We ran r²SCAN on a Hf dopant on a Zr site (5-fold site) in N3 Zr4 (P-1, No. 2) (1 in 16) and found that its density of states within about 0.4 eV of the Fermi energy is 0.364 states/eV per atom. We ran vdW-DF2 on Cu11In9 (P2/m) and found that its density of states within about 0.4 eV of the Fermi energy is 0.264 states/eV per atom. We ran r2SCAN-L on Sb substituting for In in InTe (Fm-3m) (12.5% Sb) (remark: doubtful: the k-mesh, or the interpolation on it, may be too coarse) and found that its density of states within about 0.4 eV of the Fermi energy is 0.456 states/eV per atom. We ran HSE on a S dopant on a F site (site 1 of 2) in Cd1 F6 Fr2 K1 (I4/m, No. 87) (1 in 18) (remark: doubtful: the average over energy may be far from the value at the Fermi level itself, and can even change the other way) and found that its density of states within about 0.4 eV of the Fermi energy is 0.451 states/eV per atom.